Computed values

amorphous ternary oxide containing indium and gallium in a mole ratio of 1 to 2, O atom (bonded to 3 Ga; 3.43 Å from the defect) at interstitial H (charge -1; as a hydroxyl; nearest metals Ga at 2.4 Å, In at 2.5 Å, In at 2.8 Å, Ga at 2.9 Å and Ga at 3.0 Å)
functional: LAK on r2SCAN geometries
remark: such values missed their lab check; a learned potential made the glass; it may ionize in a larger cell; metals trap two of the electrons, and in HSE06 such forms are almost never as stable as charge +1
quadrupole coupling C_Q of ¹⁷O: 4.02 MHz

clean silicon (001) surface with a 2×1 reconstruction, reaction SiH2(g) → SiH2* (addition to dangling bonds; the Si atom bridges the two sites) at the two atoms of one dimer (bare Si and bare Si), 2.36 nm² cell
functional: r2SCAN+rVV10
length of the new Si-Si bond in the product (shorter of two): 2.32 Å
length of the new Si-Si bond in the product (longer of two): 2.32 Å

gas-phase dissociation ZrCpCl → ZrCp + Cl
functional: PBE0-D3(BJ)//ωB97X-D3(BJ)
remark: not checked against measurements; a ground state's spin is unsure
bond dissociation energy at 0 K: 5.47 eV

a parallel bilayer of MoS2 in AbA BcB stacking, under a vertical pressure of 1 GPa, sites lettered from the bottom, anions in capitals
functional: HSE06 on r2SCAN+rVV10 geometries
remark: not checked against measurements
computed band gap: 1.61 eV

formation of the CI3⁺/Br⁻ ion pair in electron collisions with free CBrI3 molecules
functional: r2SCAN-D4//ωB97X-D3(BJ)
remark: not checked against measurements
thermochemical threshold energy at 0 K: 6.09 eV

amorphous Al2O3 on amorphous InGaZn4O7, O atom (bonded to 1 Al at 1.78 Å, 1 Ga at 1.84 Å and 1 Zn at 2.03 Å; 3.4 Å from the defect's centre; 1.2 Å into the amorphous InGaZn4O7 from the interface) at an O vacancy with added NH (charge 0; at the interface) in a stack
functional: HSE06 ΔSCF
remark: atoms' shifts narrowly missed their lab check; one small model of the interface; includes a wider rearrangement of the stack; atoms move off their sites
core-level O 1s binding-energy shift (relative to the same atom without the defect): -1.30 eV

fluorinated rutile SnO2(110) surface with F coverage of 9.3 nm⁻², reaction SnCl* + F* + HCl(g) → SnCl2* + HF(g) at a top Sn atom (originally bonded to 5 O and 1 F), 1.29 nm² cell
functional: RPBE//r2SCAN+rVV10
remark: not checked against measurements; a state may be metastable; sensitive to the slab's thickness
reaction energy of the ligand's uptake: 1.98 eV

amorphous InGaZnO4 with a low mass density of 5.53 g cm⁻³, Zn atom (bonded to 3 O; to 4 O without the defect; 2.97 Å from the defect) at an O vacancy holding one H (charge -1; as H on metal; the missing O was bonded to 1 In, 1 Ga and 1 Zn; nearest metals Zn at 1.8 Å, In at 2.4 Å, Ga at 2.8 Å, In at 2.9 Å and Zn at 3.0 Å)
functional: DFT (r2SCAN)
remark: such values missed their lab check; a learned potential made the glass; metals trap two of the electrons, and in HSE06 such forms are almost never as stable as charge +1; includes a lasting rearrangement of the glass
quadrupole coupling C_Q of ⁶⁷Zn: -10.6 MHz
field-gradient asymmetry η: 0.56

gas-phase dissociation ZnCl(OtBu)⁺ → ZnCl + OtBu⁺ (rearranged)
functional: ωB97M-V//ωB97X-D3(BJ)
remark: not checked against measurements
dissociation energy at 0 K: 0.21 eV

LaNi4Si (Cmmm), r2SCAN structure, axes c < a < b
functional: r2SCAN + spin-orbit coupling
ballistic conductance per area (across the (001) plane): 0.595 ×10¹⁵ S/m²
ballistic conductance per area (across the (100) plane): 0.488 ×10¹⁵ S/m²
ballistic conductance per area (across the (010) plane): 0.664 ×10¹⁵ S/m²
ballistic conductance per area (across the (110) plane): 0.551 ×10¹⁵ S/m²
ballistic conductance per area (across the (101) plane): 0.556 ×10¹⁵ S/m²
ballistic conductance per area (across the (011) plane): 0.633 ×10¹⁵ S/m²

gaseous NbCl5(PH3), name: pentachloro(phosphine)niobium
functional: B2GP-PLYP-D3(BJ)//ωB97X-D3(BJ)
remark: not checked against measurements
vertical ionization energy: 10.29 eV
vertical electron affinity: 2.48 eV
adiabatic electron affinity: 2.86 eV
anion vertical detachment energy: 3.10 eV

CuAl intermetallic (C2/m), native Cu interstitial, cell with β = 125°
functional: RPBE
remark: the same calculation in r2SCAN missed its lab check on diffusion in compounds
migration barrier (along b): 1.13 eV
activation energy of diffusion, formation plus migration (along b, stoichiometric crystal at 300 °C): 1.60 eV

rearranged bare β-Ga2O3(010) after HF adsorption to a coverage of 2.9 nm⁻², 1.37 nm² cell
functional: r2SCAN+rVV10
remark: a rebuilt layer, which a real surface needn't reach
mean Bader charge before the modification (surface Ga bonded to 1 F of the added atoms): 1.95 e
mean Bader charge after the modification (surface Ga bonded to 1 F of the added atoms): 2.03 e
mean length of the intact back bonds to O before the modification (surface Ga bonded to 1 F of the added atoms): 1.923 Å
mean length of the intact back bonds to O after the modification (surface Ga bonded to 1 F of the added atoms): 1.961 Å

F atom transfer from adsorbed SiF2CH3 to the Si-terminated TaSi2(10-12) surface, leaving SiFCH3*
functional: harmonic transition-state theory on RPBE//rev-vdW-DF2
remark: the saddle has no imaginary mode on a rigid slab
log10 of the forward rate constant in s⁻¹ (200 °C): 10.0
log10 of the forward rate constant in s⁻¹ (300 °C): 10.4
log10 of the forward rate constant in s⁻¹ (400 °C): 10.7

Ar + Sr system (two neutral atoms in free space), lowest electronic state found, the interaction energy over the bare nuclei's repulsion
functional: scalar-relativistic r2SCAN
remark: not checked against measurements
screening function (0.6 Å apart): 0.0451
screening function (0.7 Å apart): 0.0332
screening function (0.8 Å apart): 0.0251
screening function (0.9 Å apart): 0.0190
screening function (1 Å apart): 0.0142
screening function (1.1 Å apart): 0.0108

reaction MoHCp(CO)3(g) + 1/12 (CH3)3CNH2(g) → Mo(s) + 5/3 CH2CHCCH(g) + 1/12 CH3CN(g) + 3/2 CO2(g)
functional: ωB97M-V with measured sublimation enthalpies
remark: this method missed its lab check
reaction enthalpy at 298 K: 2.27 eV